Computed values

Hf2Mo3B4 (Pnma) was studied in r2SCAN meta-GGA, where its Fermi-level density of states g(EF) in the presence of SOC equals 0.21 per eV per atom. Within r2SCAN meta-GGA, La2MgTiO6 (R-3) is found to have a magnitude of CQ(Mg) of 1.78 MHz, a highest Mg NQR frequency of 0.535 MHz, a titanium electric field gradient (Vzz) of 0.94 ×10²¹ V/m², a Ti quadrupolar asymmetry parameter ηQ of 0.00, a magnitude of CQ(Ti) of 5.63 MHz and a highest Ti NQR frequency of 1.21 MHz. Within r2SCAN meta-GGA, U2PN2 (P-3m1) is found to have a number of 2p electrons per nitrogen atom in filled states of 3.6 and an occupied N 2p band center relative to the Fermi level of -3.74 eV. Within r2SCAN meta-GGA, V6Ge5 (Ibam) is found to have an elastic stiffness constant C11 of 274 GPa, an elastic stiffness constant C12 of 83.4 GPa, an elastic stiffness constant C13 of 41.9 GPa, an elastic stiffness constant C22 of 249 GPa, an elastic stiffness constant C23 of 37.5 GPa and an elastic stiffness constant C33 of 265 GPa. Within r2SCAN meta-GGA, Eu2Pd2In (C2/c) is found to have a number of 5s electrons per indium atom in filled states of 1.1, an occupied In 5s band center relative to the Fermi level of -5.87 eV, a number of 5p electrons per indium atom in filled states of 2.1 and an occupied In 5p band center relative to the Fermi level of -2.18 eV. Within r2SCAN meta-GGA, MgNiAl5 (P4/mmm) is found to have an imaginary part of the dielectric constant due to interband transitions at 0.5 eV of 47, an imaginary part of the dielectric constant due to interband transitions at 0.75 eV of 63, an imaginary part of the dielectric constant due to interband transitions at 1 eV of 57, an imaginary part of the dielectric constant due to interband transitions at 1.25 eV of 58, an imaginary part of the dielectric constant due to interband transitions at 1.5 eV of 43 and an imaginary part of the dielectric constant due to interband transitions at 2 eV of 33. Within r2SCAN meta-GGA, LiScNiGe (F-43m) is found to have a ΔEf of -0.65 eV/atom. Within r2SCAN meta-GGA, K3BiCd2O6 (C2/m) is found to have an energy above the ground-state hull of 0.0 meV per atom, a cohesive energy of 3.43 eV/atom, a density ρ of 5.87 g/cc and a heat of formation with spin-orbit effects included of -1.388 eV/atom. Sc4Ru2PtIn (R-3m) was studied in r2SCAN meta-GGA, where its number of 3d electrons per scandium atom in filled states equals 1.8, its occupied Sc 3d band center relative to the Fermi level equals -2.22 eV, its number of 4d electrons per ruthenium atom in filled states equals 7.5, its occupied Ru 4d band center relative to the Fermi level equals -2.00 eV, its number of 5d electrons per platinum atom in filled states equals 8.9 and its occupied Pt 5d band center relative to the Fermi level equals -4.08 eV. RbBe2(BO3)F2 (R32) was studied in r2SCAN meta-GGA, where its shear modulus G equals 39.5 GPa, its Young's modulus E equals 95.8 GPa, its transverse contraction ratio equals 0.21, its density ρ equals 2.96 g/cc, its bulk modulus equals 33.9 GPa and its A^U equals 5.0. Within r2SCAN meta-GGA, SrRh3As2 (C2/m) is found to have a shortest Rh–As bond length of 2.38 Å and a shortest Sr–As bond length of 3.08 Å. Within r2SCAN meta-GGA, NiAlP (F-43m) is found to have a bulk modulus B0 of 149 GPa.